Computed values

crystal	case	method	remark	result
InGaZnO4 in the amorphous state	Ga atom (with a share of the trapped electrons; neighbours O at 1.85, 1.88 and 1.90 Å; nearest metal In at 2.62 Å; 1.63 Å from the defect) at an O vacancy (charge 0; the missing O was bonded to 1 In, 1 Ga and 1 Zn; nearest metals In at 1.6 Å, Ga at 1.6 Å, Zn at 2.7 Å, Zn at 3.1 Å and Ga at 3.4 Å)	r²SCAN	not checked against measurements; a learned potential made the glass; with the core hole its sign may differ	Ga 1s BE shift (initial state only) vs. mean Ga BE of the defect-free film -0.27 eV; initial-state Ga 1s core-level binding energy shift relative to the same atom in the defect-free structure -0.06 eV
H interstitial in amorphous In-Zn-O (In:Zn = 1:3)	charge -1, hydroxyl O bonded to Zn at 2.00 and 2.01 Å and In at 2.24 Å, next O at 1.62 Å from H	r²SCAN	a learned potential made the glass; this method's wavenumbers just missed their lab check	O-H stretching vibration wavenumber without anharmonic correction 2885 cm^-1; length of the O–H bond 1.006 Å; QB(H) 0.61 e
isolated neutral Xe–Hf diatomic system	lowest state found, referenced to the free atoms	scalar-relativistic r2SCAN	not checked against measurements; lacks spin-orbit coupling, which matters here	energy relative to the separated atoms at R = 1.2 Å 138.0 eV; energy relative to the separated atoms at R = 1.3 Å 95.46 eV; energy relative to the separated atoms at R = 1.4 Å 66.41 eV; energy relative to the separated atoms at R = 1.5 Å 46.04 eV; energy relative to the separated atoms at R = 1.6 Å 32.18 eV; energy relative to the separated atoms at R = 1.8 Å 15.94 eV
gas-phase dissociative electron attachment e⁻ + ReO3(OMe) → ReO3⁻ + OCH3	-	ωB97M-V//ωB97X-D3(BJ)	not checked against measurements	thermochemical reaction threshold ΔE(0 K) 0.45 eV
amorphous HfO2 surface with an OH density of 6.7 nm⁻²	reaction [C5H7O2]* + Hf(NEtMe)4 → NEtMe* + [C5H7O2]Hf(NEtMe)3* (Hf(NEtMe)4 = tetrakis(ethylmethylamido)hafnium) at a full inhibitor layer of acetylacetone (enol) (bound by Hacac + OH* → C5H7O2* + H2O; 3.3 per nm²), less one molecule per cell,, supercell area 1.19 nm², p_gas = 10 Pa	transition-state theory on ωB97M-V//r2SCAN+rVV10	not checked against measurements; crowded by its periodic images; from a constrained structure, not a true saddle; one patch of a glass that a learned potential made; other bonds change too; the product can fall back, so it assumes a further step that takes 1 s; with estimated vibrations	log10 of net reaction events per site per second at 150 °C, disregarding competing reactions -24.0; log10 of net reaction events per site per second at 250 °C, disregarding competing reactions -21.1; log10 of net reaction events per site per second at 350 °C, disregarding competing reactions -19.8
isolated neutral S–Nb diatomic system	lowest state found, referenced to the free atoms	scalar-relativistic CCSD(T)	not checked against measurements	energy relative to the separated atoms at R = 0.2 Å 11829.1 eV; energy relative to the separated atoms at R = 0.3 Å 4742.0 eV; energy relative to the separated atoms at R = 0.35 Å 3297.1 eV; energy relative to the separated atoms at R = 0.4 Å 2368.5 eV; energy relative to the separated atoms at R = 0.45 Å 1689.4 eV; energy relative to the separated atoms at R = 0.5 Å 1228.9 eV
silicon (Si)	Ru at an interstitial site, charge 0, spin 1, about Td symmetry, nucleus: Si with 4 Si at 2.33 to 2.39 Å and 1 Ru at 2.44 Å, 2.44 Å from the atom with the most spin, mean of 4 alike	HSE06	-	net spin within the atom's Voronoi cell 0.115 electrons; s-orbital spin population in the atom's PAW sphere 0.003 electrons; p-orbital spin population in the atom's PAW sphere 0.050 electrons; integrated d spin density inside the atomic PAW sphere -0.002 electrons
dissociation of ReO2Br⁻ into ReO2⁻ and Br in the gas phase	-	ωB97M-V//ωB97X-D3(BJ)	not checked against measurements	energy change on dissociation at 0 K 4.05 eV
the aqueous cleavage of the Si-O bond of Si(OH)3-OH by H2O2 (keeping its O-O bond)	3 further explicit waters, etchant at 1 mol/L, associative path	ωB97M-V/SMD//B3LYP-D4	this method missed its lab check	gas-phase electronic component of the free-energy barrier at 25 °C -64.7 kJ mol⁻¹; implicit solvation term in ΔG‡ (25 °C) 76.3 kJ mol⁻¹; vibrational zero-point term in the activation Gibbs energy at T = 25 °C 10.7 kJ mol⁻¹; thermal enthalpy part of the Gibbs energy barrier at 25 °C -4.5 kJ mol⁻¹; entropic contribution (−TΔS‡) to the Gibbs free energy of activation at 25 °C 59.6 kJ mol⁻¹
gas-phase reaction Hf(NMe2)4 → Hf(NMe2)3 + NMe2	-	a collision-limit estimate on PBE0-D3(BJ)	not checked against measurements	log10 of the upper limit to the high-pressure-limit rate constant (s⁻¹) at 200 °C -21.9; log10 of the upper limit to the high-pressure-limit rate constant (s⁻¹) at 300 °C -14.7; log10 of the upper limit to the high-pressure-limit rate constant (s⁻¹) at 400 °C -9.6
Langmuir–Hinshelwood step H2O* + F* → HF* + OH* on the (110) surface of Mo precovered with 10.7 F per nm²	slab area 1.12 × 10⁻¹⁴ cm² per cell	harmonic transition-state theory on RPBE//rev-vdW-DF2	the layer rearranges into a higher form than its reference, and a lower one may exist; the layer has a lower arrangement that the search missed	log10 of the forward rate coefficient in s⁻¹ per surface site at 200 °C, for unit coverages of the reactants 9.2; log10 of the forward rate coefficient in s⁻¹ per surface site at 300 °C, for unit coverages of the reactants 10.1; log10 of the forward rate coefficient in s⁻¹ per surface site at 400 °C, for unit coverages of the reactants 10.8
amorphous Si3N4 film surface with NH2 and NH site densities of 4.3 and 4.3 nm⁻², respectively	reaction [CH3O3S]* + MoO2Cl2 → Cl* + [CH3O3S]MoO2Cl at a full inhibitor layer of methanesulfonic acid (bound by MeSO3H + NH2* → CH3SO3* + NH3; 3.4 per nm²), 1.16 nm² of surface per supercell	ωB97M-V//r2SCAN+rVV10	not checked against measurements; from a constrained structure, not a true saddle; its edge-sharing tetrahedra may be unusually reactive; one patch of a glass that a learned potential made; the slab has a lower form	apparent barrier (transition state vs. separated reactants) 1.52 eV; barrier height measured from the adsorbed state 2.38 eV
isolated neutral Zr–Re diatomic system	most stable electronic state found	scalar-relativistic r2SCAN	-	energy spacing of the two most stable electronic configurations identified at an interatomic distance of 0.35 Å 0.19 eV; energy spacing of the two most stable electronic configurations identified at an interatomic distance of 0.4 Å 0.96 eV; energy spacing of the two most stable electronic configurations identified at an interatomic distance of 0.45 Å 0.08 eV; energy spacing of the two most stable electronic configurations identified at an interatomic distance of 0.5 Å 0.14 eV; energy spacing of the two most stable electronic configurations identified at an interatomic distance of 0.6 Å 0.35 eV; energy spacing of the two most stable electronic configurations identified at an interatomic distance of 0.7 Å 0.59 eV
gas-phase dissociative ionization e⁻ + TiCpMe2 → TiMe2 + Cp⁺ + 2 e⁻	-	r2SCAN-D4//ωB97X-D3(BJ)	not checked against measurements	thermochemical reaction threshold ΔE(0 K) 12.18 eV
water-solvated Al(OH)2(H2O)-OAl(OH)2(H2O)	before any attack on the bond shown by the dash, its lowest tautomer has a proton moved	B3LYP-D4/C-PCM	-	aluminum–oxygen separation along the bond to the leaving group 1.843 Å
an isolated pair of neutral I and W atoms	lowest electronic state found, the interaction energy over the bare nuclei's repulsion	scalar-relativistic r2SCAN	not checked against measurements; lacks spin-orbit coupling, which matters here	screening function Φ(R = 2 Å) 6.94e-05; screening function Φ(R = 2.2 Å) -5.7e-05; screening function Φ(R = 2.4 Å) -0.000119
gaseous SiF3(OPh)	name: trifluoro(phenoxy)silane	ωB97M-V//ωB97X-D3(BJ)	-	cation relaxation energy (E_relaxed − E_neutral geometry) -0.38 eV
the gas-phase reaction Rh(EtCp)(CO)2 → Rh(EtCp)(CO) + CO	-	PBE0-D3(BJ)	not checked against measurements; a ground state's spin is unsure	BDE_298 236.2 kJ mol⁻¹; entropy change of the reaction at 298 K and 1 bar 157 J/(mol K)
cyclohexene adsorbed on bare Cu(111)	coverage 1.14 per nm², intact	vdW-DF2	the same calculation in r2SCAN+rVV10 missed its lab check	adsorption energy E_ads (negative = exothermic) -0.47 eV
isolated neutral Cd–Bi diatomic system	lowest state found, referenced to the free atoms	scalar-relativistic r2SCAN	not checked against measurements; lacks spin-orbit coupling, which matters here	energy relative to the separated atoms at R = 1.2 Å 146.2 eV; energy relative to the separated atoms at R = 1.3 Å 95.40 eV; energy relative to the separated atoms at R = 1.4 Å 62.25 eV; energy relative to the separated atoms at R = 1.5 Å 40.84 eV; energy relative to the separated atoms at R = 1.6 Å 26.88 eV; energy relative to the separated atoms at R = 1.8 Å 11.65 eV
amorphous InGaZnO_x (In/Ga/Zn molar ratio 1/3/6)	O atom (neighbours Ga at 1.85 Å (which has 4 O), Zn at 1.93 Å (4 O), Zn at 1.96 Å (4 O); 2.81 Å from the defect) at interstitial H (charge -1; as H on metal; nearest metals Ga at 1.6 Å, Ga at 2.3 Å, Zn at 2.6 Å, Zn at 3.1 Å and Zn at 3.3 Å)	r2SCAN ΔSCF	not checked against measurements; a learned potential made the glass; usually not the lowest form at this charge; without the cell's charged background, about 0.2 eV higher per unit of positive charge	O 1s binding energy relative to the average for oxygen in the defect-free film -0.13 eV
dissociative attachment process e + GeH2(GeH3) → H + GeH(GeH3)⁻ in the gas phase	-	PBE0-D3(BJ)//ωB97X-D3(BJ)	not checked against measurements	thermochemical reaction threshold ΔE(0 K) 0.83 eV
bare W(110) surface	tetrakis(dimethylamido)hafnium adsorbed on a full inhibitor layer of diethyl sulfide (bound by Et2S → C2H5S* + C2H5*; 2.7 per nm²), 1.48 nm² of surface per supercell	rev-vdW-DF2//r2SCAN+rVV10	not checked against measurements	molecular E_ads, negative for exothermic adsorption -0.63 eV
Si-O cleavage in SiF3-OPO(OH)2 (cluster model of PSG, etchant: HF2⁻, solvent: water)	microsolvated by 3 extra waters, 1 mol/L etchant, associative route, not the most favorable path found	LC-ωPBE-D3(BJ)/SMD//B3LYP-D4	this method missed its lab check	ΔG‡ at 25 °C (maximum rise in G from the reactants or any prior minimum) 35.9 kJ mol⁻¹
gas-phase reaction MoH2Cp2 + Si(OH)(OSiH3)3 → MoH(OSi(OSiH3)3)Cp2 + H2	second reactant: a molecular model of a lone silanol; surface modeled: silica	ωB97M-V//ωB97X-D3(BJ)	-	κ_Eck at 100 °C for the highest-lying TS 1.3; κ_Eck at 200 °C for the highest-lying TS 1.2; κ_Eck at 300 °C for the highest-lying TS 1.1; κ_Eck at 400 °C for the highest-lying TS 1.1
gas-phase reaction BMe2(iPr) → BHMe2 + propene	-	CCSD(T)//PBE0-D3(BJ)	not checked against measurements	enthalpy change of the reaction at 298 K 118.5 kJ mol⁻¹
cleavage of the TaH2–F bond in gas-phase TaH2F	-	PBE0-D3(BJ)//ωB97X-D3(BJ)	not checked against measurements; a ground state's spin is unsure	BDE at 0 K 6.73 eV
the third intermediate in the aqueous cleavage of the Si-N bond of Si(NH2)(OH)2-NH2 (a cluster model of silicon nitride) by HF with H3O⁺	3 further explicit waters, etchant at 1 mol/L, its parts already together, associative path; at this point: adduct	B3LYP-D4/C-PCM	-	silicon–nitrogen separation along the bond to the leaving group 1.947 Å; length of the new Si-F bond 1.692 Å; entering group–reaction centre–leaving group bond angle 89 degrees
AlN in the amorphous state	reaction Al-N + NH3 → Al-NH2 + H-N of one molecule with one Al-N bond, bond with the minimum transition-state energy among those sampled	r2SCAN+rVV10	barely checked against measurements; a learned potential made the glass; probably about 0.2 eV too low, to judge by coupled cluster on molecules; the search is unsure in glasses with a metal; the molecule may have easier ways to react; the attacked bond doesn't fully break; includes the molecule's move from another atom, where it may react more easily	transition-state energy above the molecule's lowest state beside the bond 0.11 eV
subsurface O_i below the stepped Ru(10-15) surface	O areal density 1.0 nm⁻², energetically preferred site in the top 2.15 Å of the solid	r2SCAN+rVV10 on rescaled rev-vdW-DF2 geometries	the same calculation in rev-vdW-DF2 missed its lab check on pure metals	O absorption energy relative to H2O(g) − H2(g) (negative if exothermic) 2.02 eV; energy difference ΔE with respect to O at the surface adsorption site 2.92 eV
fluorine substituting for oxygen in amorphous indium gallium zinc oxide (In:Ga:Zn = 1:1:2)	at an O site with original Zn–O bonds of 1.97 and 2.07 Å and In–O bonds of 2.13 and 2.29 Å, EF at the CBM, referenced to ½F2 and ½O2	r²SCAN	a learned potential made the glass; not checked against measurements; one site in one model	charged-state formation energy (q = +1) -1.11 eV
a free-standing (112) film of 8 cation layers cut from tetragonal (P42/nmc) Hf0.5Zr0.5O2	indexed on a 3.6 × 3.6 × 5.2 Å cell, Hf and Zr in alternate planes, with 3 H2O taken up on each face per 37 Å² cell	r2SCAN+rVV10	not checked against measurements; it may have no barrier to the lower form; some molecules are loosely bound and turn easily; sensitive to the arrangement of H; only metastable	absolute value of the vacuum-level discontinuity across the film 0.01 eV